With r²SCAN, we obtain for substitutional technetium on the silicon site in beta-silicon nitride in P63/m, hexagonal (net spin 0 μB at charge -1 and 1 μB at charge -2) (remark: this method missed its lab check) a transition level ε(2-/1-) measured from the VBM of 4.09 eV and a transition level ε(2-/1-) measured down from the CBM of 0.90 eV.
Calculations on a defect pair of substitutional zirconium on the indium site and a fluorine interstitial in cubic indium oxide (charge +1, spin 1/2, on the In site with 6 O at a mean 2.19 Å, about C1 symmetry, nucleus: In with 6 O at 2.11 to 2.24 Å, 4.62 Å from the atom with the most spin) with PBEsol on HSE06 geometries (remark: a lower, rearranged state exists) yield a quadrupolar coupling constant CQ of ¹¹⁵In of 98.4 MHz and a ∫(ρ↑ − ρ↓) dV over the atom's Voronoi cell of 0.002 electrons.
With r²SCAN + T-matrix and Boltzmann transport, we obtain for a chlorine interstitial in zinc blende gallium arsenide in F-43m, cubic (charge +1, no free-carrier scattering) (remark: this method missed its lab check on dopants that give free carriers; the defect's scattering is probably a little low; rough, as an atom is too loosely held to be harmonic) a lattice thermal conductivity (LTC) with 1 × 10^17 defects/cm^3 at T = 300 K of 42.5 W/m·K, a phonon heat conductivity for 1 × 10¹⁸ defects per cubic centimetre at 300 K of 41.8 W/m·K, a phonon thermal conductivity at 300 K and a defect density of 1 × 10¹⁹ cm⁻³ of 37.1 W/m·K, a 300 K lattice thermal conductivity at a defect density of 1E20 cm-3 of 22.6 W/m·K and a kL (300 K, defect conc. 1e21 cm⁻³) of 9.57 W/m·K.
Calculations on a surface Hf atom (bonded to 4 O and 2 F, and to F of the adsorbate; 1.1 Å below the adsorbate-free surface's top heavy atom) beside intact adsorbed CHF3 on fluorinated (001) surface of monoclinic HfO2 with a bridging F coverage of 7.6 nm⁻² (coverage 0.95 per nm²) with r²SCAN+rVV10 (remark: one of several forms of this termination; the surface is metastable, as it has a lower form) yield a minimum bond distance r_min(Hf–O) of 1.93 Å, a length of the longest hafnium–oxygen bond of 2.20 Å, a minimum bond distance r_min(Hf–F) of 2.09 Å, a length of the longest hafnium–fluorine bond of 2.16 Å and a length of the Hf-F bond to the adsorbed species of 2.39 Å.
Calculations on polar orthorhombic (Pca21) HfO2 with Ca on 6.25% of the cation sites and Nb on 12.5% of the cation sites (stress-free, one quasi-random Hf26Nb4Ca2O64 cell) with PBEsol (remark: not checked against measurements) yield a ⟨ε∞⟩ of 5.33.
With PBEsol ΔSCF on r²SCAN+rVV10 geometries, we obtain for a surface Ti atom (bonded to 5 O, and to S of the adsorbate; 0.8 Å below the adsorbate-free surface's top heavy atom) beside intact adsorbed thiophene on clean (101)-oriented anatase-type TiO2 surface (coverage 0.86 per nm²) (remark: its lab check passed, but had no case like this; its calibration, in a metal, may not carry over; less sure, as electrons probably drifted into a level that the hole pulls down; less sure for a transition metal in a compound) a Ti 2p3/2 binding energy (referenced to the vacuum level of the adsorbate-free surface, calibrated to one measured line) of 462.88 eV.
With DD-r²SCAN + one-dimensional multiphonon theory with HSE06 coupling, we obtain for a defect pair of substitutional sulfur on the carbon site and a nitrogen interstitial in 4H-silicon carbide (on the hexagonal site of C, net spin 1 μB at charge 0 and 0 μB at charge -1, in a metastable form at charge -1) (remark: one charge is never the lowest (negative U); such values missed their lab check badly, and real capture can be far faster) a σn(T = 300 K) for direct multiphonon capture of an electron at a defect of charge 0 of 4.2e-14 cm².
With r²SCAN+rVV10//rev-vdW-DF2, we obtain for MoI4 on Si-terminated tetragonal MoSi2(112) with 7.3 preadsorbed H atoms per nm² (1.24 nm² cell) (remark: the same calculation in rev-vdW-DF2 missed its lab check on clean surfaces; the surface itself rearranges; the layer rearranges into a higher form than its reference, and a lower one may exist; it may split as it lands; an adsorbed state may be short-lived) a coverage-induced change in adsorption energy from the clean surface (positive if weaker) of 1.44 eV.
With HSE06 on r²SCAN geometries, we obtain for an O atom (bonded to 1 In, 1 Ga and 1 Zn; 2.49 Å from the defect) at interstitial H (charge -1; as H on metal; nearest metals Zn at 1.6 Å, Zn at 1.8 Å, Ga at 2.5 Å, Zn at 3.1 Å and In at 3.2 Å) in amorphous multicomponent oxide with In, Ga and Zn cations in a mole ratio of 1:3:6 (remark: such values missed their lab check; a learned potential made the glass; usually not the lowest form at this charge) an electric quadrupole coupling constant C_Q of the O-17 nucleus of 5.99 MHz.
With LAK on r²SCAN geometries, we obtain for an O atom (bonded to 1 In, 1 Ga and 1 Zn; 3.43 Å from the defect) at an O vacancy holding one H (charge -1; as H on metal; the missing O was bonded to 2 Ga and 2 Zn; nearest metals Ga at 1.6 Å, Zn at 1.7 Å, Zn at 2.0 Å, Ga at 2.5 Å and Zn at 3.4 Å) in melt-quenched amorphous InGaZnO4 (quench rate 3 K/ps) (remark: such values missed their lab check; a learned potential made the glass; it may ionize in a larger cell; metals trap two of the electrons, and in HSE06 such forms are almost never as stable as charge +1) an electric quadrupole coupling constant C_Q of the O-17 nucleus of 5.11 MHz.
With HSE06 on r²SCAN geometries, we obtain for an O atom (bonded to 2 Ga and 2 Zn; 2.74 Å from the defect) at an O vacancy holding one H (charge +1; as H on metal; the missing O was bonded to 3 Ga; nearest metals Ga at 1.8 Å, Ga at 1.9 Å, Ga at 2.5 Å, Zn at 3.4 Å and Zn at 3.6 Å) in amorphous Ga-Zn oxide (Ga:Zn = 1:2) (remark: such values missed their lab check; a learned potential made the glass; includes a lasting rearrangement of the glass) an electric quadrupole coupling constant C_Q of the O-17 nucleus of -3.50 MHz.
Calculations on HfO2:Gd (Pca2₁, 6.25% cation-site substitution, 1.56% of O sites vacant for charge balance) ((111) film at +1% biaxial strain, one quasi-random Hf30Gd2O63 cell, uniform polarization reversal with the polar and spacer layers swapping roles) with PBEsol (remark: not checked against measurements) yield an energy difference between the reversed and initial states at fixed dopant positions of 15.4 meV per formula unit and a ferroelectric polarization Ps along c, half of the total reversal 2P_s of 46.2 μC/cm2.
With r²SCAN, we obtain for a Ga atom (bonded to 4 O; to 5 O without the defect; 2.04 Å from the defect) at an O vacancy holding one H (charge +1; as H on metal; the missing O was bonded to 1 In and 2 Ga; nearest metals Ga at 2.0 Å, In at 2.1 Å, Ga at 2.2 Å, Ga at 3.1 Å and In at 3.6 Å) in amorphous multicomponent oxide with In, Ga and Zn cations in a mole ratio of 1:4:1 (remark: not checked against measurements; a learned potential made the glass; without the cell's charged background, about 0.2 eV higher per unit of positive charge; with the core hole its sign may differ) a Ga 1s BE shift (initial state only) vs. mean Ga BE of the defect-free film of -0.35 eV and a Ga 1s binding energy shift without final-state effects, relative to the same atom in the absence of the defect of 0.16 eV.
Calculations on an O atom (neighbours Ga at 1.81 Å (which has 4 O), Zn at 1.83 Å (3 O), Zn at 1.96 Å (4 O); 2.87 Å from the defect) at an O vacancy (charge +2; the missing O was bonded to 1 In, 1 Ga and 1 Zn; nearest metals Zn at 2.4 Å, Ga at 2.8 Å, In at 2.9 Å, Ga at 3.1 Å and Ga at 3.2 Å) in amorphous multicomponent oxide with In, Ga and Zn cations in a mole ratio of 1:2:1 with HSE06 on r²SCAN geometries (remark: such values missed their lab check; a learned potential made the glass) yield an electric quadrupole coupling constant C_Q of the O-17 nucleus of 5.73 MHz and an asymmetry parameter η of the electric field gradient tensor of 0.31.
With r²SCAN, we obtain for C on a Si site at the Si-terminated CoSi2(111)/N-terminated wurtzite AlN(000-1) coincidence interface (substituting for Si 2.9 Å from the interface plane, one solute atom per 1.10 nm², matched at 9:13 surface cells, rotated by 13.9°, AlN strained by 0.7% and 0.7%) (remark: not checked against measurements; an idealized interface, with no sites tried inside the AlN; may depend strongly on the coverage; the solute relaxes over 1 Å off that site) an energy of the segregated solute minus that of the solute on a substitutional site in bulk CoSi2 of -0.86 eV.
Calculations on the reaction Si-O + NH3 → Si-NH2 + H-O of one molecule with one Si-O bond in amorphous-phase Zn2SiO4 (at one 1.63 Å bond picked as typical, with the attacked Si bonded to 4 O, and the leaving O to 1 Si and 2 Zn at angles of 124° and 129° to the bond) with r²SCAN+rVV10 (remark: barely checked against measurements; a learned potential made the glass; other bonds change too; probably about 0.2 eV too low, to judge by coupled cluster on molecules; the search is unsure in glasses with a metal; includes the molecule's move from another atom, where it may react more easily; the attacked bond doesn't fully break) yield a transition-state energy above the molecule's lowest state beside the bond of 1.66 eV.
With HSE06 on r²SCAN geometries, we obtain for an O atom (bonded to 1 In and 2 Ga at 1.91 to 2.15 Å) in a-InGaO (In:Ga = 1:2) (defect-free, quenched sample 5) (remark: such values missed their lab check; a learned potential made the glass) an electric quadrupole coupling constant C_Q of the O-17 nucleus of 3.49 MHz.
With ωB97M-V/SMD//B3LYP-D4, we obtain for the first activated complex in the wet oxidation of the Ga-P bond of GaP cluster Ga(OH)2(H2O)-PH2 by H2O2 in aqueous solution (2 further explicit waters, etchant at 1 mol/L, multistep oxidation; at this point: Ga-O forms and 2 H transfers) a Wiberg index of the scissile Ga–P bond to the leaving group of 0.94, an IAO charge on the central Ga atom of 1.05 e, a charge of the departing P atom in the intrinsic atomic orbital basis of -0.22 e and a Wiberg bond index (WBI) for the incipient Ga–O bond of 0.39.
With RPBE//rev-vdW-DF2, we obtain for an adlayer of cod on Ir(100) (1.19 nm² cell, cod: 1,5-cyclooctadiene) (remark: not checked against measurements; a forced packing, past saturation) an average adsorption energy per adsorbate at a coverage of 4.2 nm⁻² (negative if bound) of 1.60 eV.
With r²SCAN, we obtain for substitutional chromium on the silicon site in zircon (ZrSiO4) a shortest Cr–O separation, defect charge -2 of 1.88 Å and a Δr(Cr) from the lattice site, q = -2 of 0.00 Å.
Calculations on a defect pair of substitutional carbon on the boron site and substitutional carbon on the boron site in hexagonal boron nitride (at the measured lattice, charge +1, spin 1/2, about C2v symmetry, nucleus: N with 1 C at 1.39 Å and 2 B at 1.46 to 1.47 Å, 1.39 Å from the atom with the most spin, mean of 2 alike) with DD-PBE0 on HSE06 geometries yield a ¹⁴N isotropic hyperfine coupling constant of -1.00 MHz, an axial part b of the ¹⁴N hyperfine interaction (A∥ = a_iso + 2b) of 3.36 MHz, a quadrupolar coupling constant CQ for nitrogen-14 of 2.53 MHz and a ∫(ρ↑ − ρ↓) dV over the atom's Voronoi cell of 0.056 electrons.
With DLPNO-CCSD(T)/CBS//B3LYP-D4 plus ωB97M-V/SMD solvation, we obtain for the aqueous cleavage of the Ge-Si bond of GeH2F-SiH3 (a cluster model of SiGe) by OH⁻ (3 further explicit waters, etchant at 1 mol/L, associative path) (remark: this method missed its lab check; the change with temperature is unreliable; ωB97M-V's barriers for Ge and SiGe are far above those from measured etch rates) a log₁₀(k_TST/s⁻¹) per bond (80 °C, [etchant] = 1 M) of -3.3.
Calculations on an unsupported 4-cation-layer (001) slab cleaved from ferroelectric o-Hf0.5Zr0.5O2 (Pca21) (polar axis c, Hf and Zr in alternate planes, with 2 H2O taken up on each face per 26 Å² cell) with r²SCAN+rVV10 (remark: the same calculation in HSE06 missed its lab check; it may have no barrier to the lower form; sensitive to the arrangement of H; only metastable; the k-mesh can miss a band edge) yield an ionization energy from the bulk VBM at the positive polar surface of 4.80 eV and an IP (bulk VBM, P⁻ surface) of 5.37 eV.
Calculations on the aqueous oxidation of the Ge-Ge bond of GeH(OH)2-GeH3 (a cluster model of germanium) by H2O2 with HF (3 further explicit waters, etchant at 1 mol/L, its parts already together, multistep oxidation) with PBE0-D3(BJ)/SMD//B3LYP-D4 (remark: this method missed its lab check) yield a ΔG(separated reactants → product complex) at 25 °C of -354.7 kJ/mol.